DFT results

PBEsol predicts that LiNa2BrI2 in Cmcm has an electron effective mass of 0.29 mₑ. EV93 gives Cu2PbGeCl6 in R-3 an electron effective mass of 0.58 mₑ. LDA predicts that Li2HF in C2/m has an electron effective mass of 0.71 mₑ. PBEsol gives CaBi2ZrO6 in R3 an electron effective mass of 1.05 mₑ. LDA predicts that SrOF in C2/m has an electron effective mass of 1.01 mₑ. PBEsol gives Sr2Ca4GeO8 in I4/mmm an electron effective mass of 0.40 mₑ. PBEsol gives SnIrZrLi in F-43m an electron effective mass of 0.53 mₑ. mTASK gives Sr3SiO in Imma an electron effective mass of 0.21 mₑ. r2SCAN gives AuNa4I2Cl in P2/m an electron effective mass of 0.38 mₑ. r2SCAN predicts that SnK2BrI3 in Immm has an electron effective mass of 0.14 mₑ. rVV10 gives AlNaP2Se4S2 in P1 an electron effective mass of 0.31 mₑ. TM gives InPS2Se2 in C2 an electron effective mass of 0.86 mₑ. LAK gives AlGa2PSb2 in Imm2 an electron effective mass of 0.27 mₑ. mTASK predicts that MgZn2F6 in P-31m has an electron effective mass of 0.56 mₑ. optB86b-vdW predicts that ordered MgBe2Se0.5S2.5 in P1 has an electron effective mass of 0.40 mₑ. vdW-DF3-opt1 gives BiNb2Na3O9 in P-3m1 an electron effective mass of 0.37 mₑ. optB88-vdW predicts that ordered SnS0.25Se0.5Te0.25 in R3m (remark: doubtful: the gap is so narrow that the bands may be inverted) has an electron effective mass of 0.15 mₑ. optB86b-vdW gives SnPb2MgTe3S in Pm an electron effective mass of 0.15 mₑ. TASK predicts that InMgRbF4 in I4mm has an electron effective mass of 0.64 mₑ. PBEsol gives Rb2HfCl2I4 in C2/m (remark: doubtful) an electron effective mass of 1.24 mₑ. r2SCAN+D3(BJ) gives ZnThBr6 in C2/m an electron effective mass of 0.65 mₑ. HISS gives NbSnAsO6 in P312 an electron effective mass of 0.84 mₑ. PBEsol predicts that ordered Cd0.5Hg0.5C2N2SeS in C2 has an electron effective mass of 1.38 mₑ. PBEsol predicts that Au2RbPSe4 in I222 has an electron effective mass of 0.64 mₑ. mBJ+SOC predicts that KLiZnTe2 in P3m1 has an electron effective mass of 0.23 mₑ. PBEsol predicts that La2Ba2O2Se3 in C2/m has an electron effective mass of 0.62 mₑ. rSCAN gives ZrSi3Ge4 in R3m (remark: doubtful: the gap is so narrow that the bands may be inverted) an electron effective mass of 0.45 mₑ. optB86b-vdW gives Al4P3As in Amm2 an electron effective mass of 0.31 mₑ. LDA gives AlAgSiTe4 in I-4 an electron effective mass of 0.39 mₑ. HLE16 predicts that Cs3Rb5Se4 in Pm has an electron effective mass of 0.41 mₑ. PBEsol predicts that Ir4Sb4TeSe3 in R3 has an electron effective mass of 0.76 mₑ. r2SCAN gives Cd2K2STe2 in C2/m an electron effective mass of 0.22 mₑ.